Calculated properties

At the RPBE//r²SCAN+rVV10 level, the reaction Hf(OtBu)4 → C16H35HfO4* + H* (by C-H scission, on the surface's metal atoms; Hf(OtBu)4 = tetrakis(tert-butoxo)hafnium) on 0.25 ML O(hcp)/Ru(0001) in the (2×2) phase (A = 1.76 nm² per cell) (remark: r2SCAN+rVV10 missed its lab check on barriers; includes a rearrangement of the surface) shows an Ea from the adsorbed state of 0.58 eV.

At the optB88-vdW//r²SCAN+rVV10 level, the reaction C5H13O3Si* + H2O → C5H14O3Si + OH* at a full inhibitor layer of trimethoxy(propyl)silane (bound by Si(nPr)(OMe)3 + H* → SiC5H13O2* + CH4O; 1.8 per nm²) on TiN(111) with a full monolayer of O at the next-layer N lattice sites and 1/3 ML H bonded to O (A = 1.62 nm² per cell) (remark: r2SCAN+rVV10 missed its lab check on layers' densities and losses; a higher saddle may lie on the way) shows an Ea from the adsorbed state of 2.55 eV and a TS energy relative to separated reactants of 1.84 eV.

At the r²SCAN+rVV10 level, the reaction O-H* + Co(iPr-amd)2 → O-Co(iPr-amd)* + HiPr-amd (Co(iPr-amd)2 = bis(N,N'-diisopropylacetamidinato)cobalt) on amorphous SiO2 surface bearing 4.1 OH groups per nm² (A = 1.45 nm² per cell) (remark: this method missed its lab check on barriers; from a constrained structure, not a true saddle; one patch of a glass that a learned potential made; the slab has a lower form) shows an Ea from the adsorbed state of 0.51 eV and a TS energy relative to separated reactants of -1.00 eV.

At the optB88-vdW//r²SCAN+rVV10 level, the reaction O-H* + Si(nPr)Cl3 → O-Si(nPr)Cl2* + HCl (Si(nPr)Cl3 = trichloro(propyl)silane) on amorphous HfO2 surface bearing 6.7 OH groups per nm² (A = 1.19 nm² per cell) (remark: r2SCAN+rVV10 missed its lab check on barriers; a higher saddle may lie on the way; includes a rearrangement of the surface; one patch of a glass that a learned potential made; other bonds change too; the saddle may be that of another motion) shows an Ea from the adsorbed state of 0.35 eV.

According to ωB97M-V//r²SCAN+rVV10, the reaction Cl* + PH2(tBu) → PH(tBu)* + HCl (PH2(tBu) = (tert-butyl)phosphine) on Si0.5Ge0.5(100)-(2×1), with one Cl on each dimer atom (1.22 nm² cell) (remark: r2SCAN+rVV10 missed its lab check on barriers; a lower, reacted state exists; one random arrangement of the alloy) has an Ea from the adsorbed state of 0.62 eV.

According to HSE06-D3(BJ)//r²SCAN+rVV10, the reaction [C6H5N]H* + MoO2(acac)2 → [C6H5N]MoO2(acac)* + Hacac (MoO2(acac)2 = bis(acetylacetonato)dioxomolybdenum) at a full inhibitor layer of aniline (bound by aniline + OH* → C6H6N* + H2O; 4.5 per nm²) on amorphous Al2O3 surface bearing 7.2 OH groups per nm² (A = 1.11 nm² per cell) (remark: not checked against measurements; crowded by its periodic images; from a constrained structure, not a true saddle; one patch of a glass that a learned potential made; the slab has a lower form) has an Ea from the adsorbed state of 4.80 eV.

At the HSE06-D3(BJ)//r²SCAN+rVV10 level, the reaction Ru(C6H6)(chd·H)* + H2 → Ru(chd·H)(H2)* + C6H6 (with the co-reactant's H-H bond parted) on Si(100)-(2×1), with one H on each dimer atom, carrying the product of Si-H* + Ru(C6H6)(chd) → Si-Ru(C6H6)(chd·H)* (A = 1.18 nm² per cell) (remark: not checked against measurements; a higher saddle may lie on the way; a lower path may exist) shows an Ea from the adsorbed state of 1.03 eV and a TS energy relative to separated reactants of 0.93 eV.

According to rev-vdW-DF2//r²SCAN+rVV10, the reaction MoCl5 → MoCl3* + Cl* + Cl* (in which further bonds part too) on bare tetragonal W2N(001), β-Mo2N-type (A = 1.46 nm² per cell) (remark: r2SCAN+rVV10 missed its lab check on barriers; its electronic state is in doubt; the slab has a lower form) has an Ea from the adsorbed state of 0.38 eV and a TS energy relative to separated reactants of -6.77 eV.

At the r²SCAN+rVV10 level, the reaction N-[C6H12BO2]* + Hf(NMe2)4 → N-Hf(NMe2)3* + [C6H12BO2]NMe2 (Hf(NMe2)4 = tetrakis(dimethylamido)hafnium) at a full inhibitor layer of pinacolborane (bound by HBpin + H* → BC6H12O2* + H2; 1.7 per nm²), less one molecule per cell, on a-Si3N4 slab terminated by NH2 (4.3 nm⁻²) and NH (4.3 nm⁻²) (A = 1.16 nm² per cell) (remark: not checked against measurements; crowded by its periodic images; its edge-sharing tetrahedra may be unusually reactive; one patch of a glass that a learned potential made; the slab has a lower form) shows an Ea from the adsorbed state of 2.38 eV.

According to RPBE//r²SCAN+rVV10, the reaction HfCp(NMe2)3 → Hf(NMe2)3* + C5H5* (HfCp(NMe2)3 = (cyclopentadienyl)tris(dimethylamido)hafnium) on bare Pt(111) slab (A = 1.07 nm² per cell) (remark: r2SCAN+rVV10 missed its lab check on barriers; a lower path may exist; crowded by its periodic images; its electronic state is in doubt) has an Ea from the adsorbed state of 0.73 eV and a TS energy relative to separated reactants of 1.63 eV.

At the optB88-vdW//r²SCAN+rVV10 level, the reaction MoO2(acac)2 → MoO2(acac)* + acac* (MoO2(acac)2 = bis(acetylacetonato)dioxomolybdenum) on W native oxide, modeled as a-WO3 with 4.1 OH/nm² (A = 1.46 nm² per cell) (remark: r2SCAN+rVV10 missed its lab check on barriers; a higher saddle may lie on the way; an approximate top, which may be no true saddle; one patch of a glass that a learned potential made) shows an Ea from the adsorbed state of 0.88 eV and a TS energy relative to separated reactants of -0.80 eV.

According to optB88-vdW//r²SCAN+rVV10, the reaction Si(nPr)(OMe)3 → Si(nPr)(OMe)2* + OMe* (Si(nPr)(OMe)3 = trimethoxy(propyl)silane) on bare Co(0001) (1.47 nm² cell) (remark: r2SCAN+rVV10 missed its lab check on barriers; a higher saddle may lie on the way; a lower path may exist) has an Ea from the adsorbed state of 1.02 eV and a TS energy relative to separated reactants of -0.32 eV.

At the RPBE//r²SCAN+rVV10 level, the reaction C2H5S2* → C2H4S + SH* at a full inhibitor layer of 1,2-ethanedithiol (bound by ethanedithiol → C2H5S2* + ½ H2; 6.1 per nm²) on bare Cu(111) (1.48 nm² cell) (remark: r2SCAN+rVV10 missed its lab check on layers' densities and losses; its electronic state is in doubt) shows an activation energy barrier of 2.04 eV.

At the r²SCAN+rVV10 level, the reaction O-H* + MoOCl4 → O-MoCl4(OH)* on hydroxylated rutile SnO2(110), with 4.7 terminal OH and 4.7 bridging OH per nm² (1.29 nm² cell) (remark: this method missed its lab check on barriers; a lower, reacted state exists; includes a surface proton's move; other bonds change too; sensitive to the slab's thickness; the saddle may be that of another motion) shows an Ea from the adsorbed state of 0.88 eV.

At the optB88-vdW//r²SCAN+rVV10 level, the reaction Mo(PhEt)* + H2 → MoH(PhEt·H)* on AlN(0001), with NH2 on three in four of the top Al atoms and NH3 on the rest, carrying the product of Mo(PhEt)2 → Mo(PhEt)* + PhEt (A = 1.00 nm² per cell) (remark: not checked against measurements; a higher saddle may lie on the way; a lower path may exist; its electronic state is in doubt; the adsorbed and transition states count from slightly different forms of the surface; the polar slab has an unscreened field; the precursor's own reaction is doubtful; the reference surface relaxed to a lower form) shows an Ea from the adsorbed state of 0.79 eV.

At the optB88-vdW//r²SCAN+rVV10 level, the reaction Ru(EtCp)* + H2 → RuH* + EtCpH on Cu2O(100) with 5.6 bridging OH per nm² (a model of copper's native oxide), carrying the product of O-H* + Ru(EtCp)(dmpd) → O-Ru(EtCp)* + Hdmpd (A = 1.43 nm² per cell) (remark: not checked against measurements; a spin crossing wasn't calculated; the precursor's own reaction is doubtful) shows an Ea from the adsorbed state of 1.13 eV, a TS energy relative to separated reactants of 1.03 eV and a highest energy barrier from a minimum lying on the path itself of 1.06 eV.

According to rev-vdW-DF2//r²SCAN+rVV10, the reaction O-H* + RuCp2 → O-Ru(C5H5)* + CpH (RuCp2 = bis(cyclopentadienyl)ruthenium) on OH-terminated a-MoO3 (4.1 OH/nm²) as a model for molybdenum native oxide (A = 1.46 nm² per cell) (remark: r2SCAN+rVV10 missed its lab check on barriers; a structure isn't fully relaxed; an electron probably moves on adsorption; from a constrained structure, not a true saddle; its electronic state is in doubt; one patch of a glass that a learned potential made; the adsorbed molecule is an ion) has an Ea from the adsorbed state of 1.98 eV.

At the optB88-vdW//r²SCAN+rVV10 level, the reaction Hf(MeCp)2Me2 → Hf(MeCp)2Me* + Me* (Hf(MeCp)2Me2 = dimethylbis(methylcyclopentadienyl)hafnium) on bare Mo(110) (1.12 nm² cell) (remark: r2SCAN+rVV10 missed its lab check on barriers; from a constrained structure, not a true saddle; the adsorbed molecule has a nearly broken bond) shows an Ea from the adsorbed state of 0.61 eV.

At the optB88-vdW//r²SCAN+rVV10 level, the reaction Hf(NMe2)4 → C8H23HfN4* + H* (by C-H scission, with the H going to the surface's N; Hf(NMe2)4 = tetrakis(dimethylamido)hafnium) on clean c-TaN(100), distorted (A = 1.54 nm² per cell) (remark: r2SCAN+rVV10 missed its lab check on barriers; a structure isn't fully relaxed; includes a rearrangement of the surface; its electronic state is in doubt; the ideal slab's distortion is peculiar to this cell) shows an Ea from the adsorbed state of 1.37 eV.

At the r²SCAN+rVV10 level, the reaction O-H* + Ru(EtCp)2 → O-Ru(EtCp)* + EtCpH (Ru(EtCp)2 = bis(ethylcyclopentadienyl)ruthenium) at a full inhibitor layer of aniline (bound by aniline + OH* → C6H6N* + H2O; 4.3 per nm²), less one molecule per cell, on amorphous InGaZnO4 surface bearing 6.9 OH groups per nm² (A = 1.16 nm² per cell) (remark: not checked against measurements; a spectator ligand has slipped on or left its metal; crowded by its periodic images; from a constrained structure, not a true saddle; one patch of a glass that a learned potential made; the slab has a lower form) shows an Ea from the adsorbed state of 3.49 eV.

According to rev-vdW-DF2//r²SCAN+rVV10, the reaction C6H6N* + NH3 → aniline + NH2* at a full inhibitor layer of aniline (bound by aniline → C6H6N* + ½ H2; 2.7 per nm²) on bare W(110) slab (A = 1.48 nm² per cell) (remark: r2SCAN+rVV10 missed its lab check on layers' densities and losses; includes a rearrangement of the surface) has an Ea from the adsorbed state of 0.68 eV.

At the ωB97M-V//r²SCAN+rVV10 level, the reaction Ru(chd)(CO)2* + H2 → RuH(CO)2(chd·H)* (and then RuC8H10O2 leaves to the gas) on amorphous Ta2O5 at an OH density of 4.7 per nm² with adsorbed Ru(chd)(CO)2*, formed by loss of CO from Ru(chd)(CO)3 (A = 1.27 nm² per cell) (remark: not checked against measurements; a higher saddle may lie on the way; a lower path may exist; one patch of a glass that a learned potential made; the precursor's own reaction is doubtful; the saddle may be that of another motion; the slab has a lower form) shows an Ea from the adsorbed state of 0.84 eV and a TS energy relative to separated reactants of 0.73 eV.

According to optB88-vdW//r²SCAN+rVV10, the reaction C2H5O* + H2 → EtOH + H* at a full inhibitor layer of ethanol (bound by EtOH + OH* → C2H5O* + H2O; 5.7 per nm²) on native cobalt oxide, modelled as wurtzite CoO(0001) with 5.7 bridging OH/nm² (A = 1.40 nm² per cell) (remark: r2SCAN+rVV10 missed its lab check on layers' densities and losses; includes a rearrangement of the surface; the reference surface relaxed to a lower form; this method nearly closes the oxide's gap) has an Ea from the adsorbed state of 0.57 eV.

According to HSE06-D3(BJ)//r²SCAN+rVV10, the reaction O-H* + Hf(NMe2)4 → O-Hf(NMe2)3* + HNMe2 (Hf(NMe2)4 = tetrakis(dimethylamido)hafnium) on hydroxyl-covered hexagonal La2O3(0001) (OH coverage 10.0 nm⁻²) (A = 1.20 nm² per cell) (remark: r2SCAN+rVV10 missed its lab check on barriers; a lower path may exist; includes a rearrangement of the surface; other bonds change too; the slab has a lower form; the surface has many forms, and lower ones may exist) has an Ea from the adsorbed state of 0.32 eV.

At the optB88-vdW//r²SCAN+rVV10 level, the reaction HfCp(OMe)3 → Hf(OMe)3* + C5H5* (HfCp(OMe)3 = (cyclopentadienyl)trimethoxohafnium) on bare C54-phase TiSi2(001) (A = 1.57 nm² per cell) (remark: r2SCAN+rVV10 missed its lab check on barriers; a higher saddle may lie on the way; the saddle may be that of another motion; the slab has a lower form) shows an Ea from the adsorbed state of 0.56 eV and a TS energy relative to separated reactants of -2.84 eV.

According to HSE06-D3(BJ)//r²SCAN+rVV10, the reaction O-H* + MoOCl4 → O-MoCl4(OH)* on NH2/OH/NH-terminated amorphous Si2N2O (1.7, 3.4 and 3.4 groups/nm², respectively) (A = 1.18 nm² per cell) (remark: r2SCAN+rVV10 missed its lab check on barriers; a lower path may exist; its edge-sharing tetrahedra may be unusually reactive; one patch of a glass that a learned potential made; the slab has a lower form) has an Ea from the adsorbed state of 1.19 eV and a TS energy relative to separated reactants of -0.06 eV.

At the r²SCAN+rVV10 level, the reaction Ru(EtCp)2 → C14H17Ru* + H* (by C-H scission; Ru(EtCp)2 = bis(ethylcyclopentadienyl)ruthenium) at a full inhibitor layer of (dimethylamino)trimethylsilane (bound by SiMe3(NMe2) → SiC5H14N* + ½ H2; 2.0 per nm²), less one molecule per cell, on bare Rh(111) slab (A = 0.99 nm² per cell) (remark: not checked against measurements; crowded by its periodic images; r2SCAN+rVV10's magnetism here may be an artefact) shows an Ea from the adsorbed state of 0.68 eV.

At the HSE06-D3(BJ)//r²SCAN+rVV10 level, the reaction Si-H* + Hf(NEtMe)4 → Si-Hf(NEtMe)3* + HNEtMe (Hf(NEtMe)4 = tetrakis(ethylmethylamido)hafnium) on hydrogen-terminated 4H-SiC(0001) surface with one H bonded to each topmost Si (A = 1.56 nm² per cell) (remark: r2SCAN+rVV10 missed its lab check on barriers; a lower path may exist; on the hexagonally stacked one of this polytype's two terraces; the saddle may be that of another motion) shows an Ea from the adsorbed state of 1.51 eV and a TS energy relative to separated reactants of 0.65 eV.

According to r²SCAN+rVV10, the reaction PCl3 → PCl2* + Cl* on Ge(100)-2×1:H, with a single H on every dimer atom (A = 1.28 nm² per cell) (remark: this method missed its lab check on barriers; a structure isn't fully relaxed; an approximate top, which may be no true saddle; other bonds change too; the saddle may be that of another motion) has an Ea from the adsorbed state of 1.37 eV and a TS energy relative to separated reactants of 1.03 eV.

At the HSE06-D3(BJ)//r²SCAN+rVV10 level, the reaction O-H* + MoF6 → O-MoF5* + HF on GaN(0001) with 0.75 ML OH + 0.25 ML H2O on the surface Ga atoms (A = 1.05 nm² per cell) (remark: r2SCAN+rVV10 missed its lab check on barriers; a higher saddle may lie on the way; includes a surface proton's move; the polar slab has an unscreened field; the slab has a lower form) shows an Ea from the adsorbed state of 0.49 eV.